Computed values

Crystal & Space group & Case & Functional & Remark & Result \\
\hline
Sr-Zn-Ga compound SrZnGa & Imm2, No. 44 & (100) surface, 4.6 Å film & HSE06 hybrid DFT & - & density of states within about 0.2 eV of the Fermi level 0.547 states/eV per atom \\
tantalum tungsten nitride Ta$_2$WN$_3$ & P3, No. 143 & antimony atom occupying a tungsten lattice site, 1 in 6 & optB88-vdW & doubtful: it includes the strain energy of another functional's geometry & substitution energy 3.03 eV \\